{"formula": "gaseous Ni(CO)2(NCMe)", "case": "name: (acetonitrile)dicarbonylnickel", "xc": "PBE0-D3(BJ)//ωB97X-D3(BJ)", "remark": "not checked against measurements", "vertical electron detachment energy of the anion [eV]": 0.81}
{"formula": "gaseous RhCp(C2H4)", "case": "name: (cyclopentadienyl)(ethylene)rhodium", "xc": "CCSD(T)//ωB97X-D3(BJ)", "remark": "not checked against measurements; spin-contaminated", "vertical electron detachment energy of the anion [eV]": 1.47}